{"compound": "H interstitial near the amorphous HfO2/amorphous InGaZnO4 interface", "system": "amorphous HfO2 layer, 3.3 Å away from interface 2, bonded to 1 oxygen when the charge is +1, and to 1 hafnium and 1 indium when it is -1", "method": "HISS", "remark": "one site in one model; one charge is only metastable; its depth differs with its charge; the same calculation in HSE06 missed its lab check", "(+1/-1) charge transition level above the VBM of amorphous InGaZnO4 [eV]": 4.25}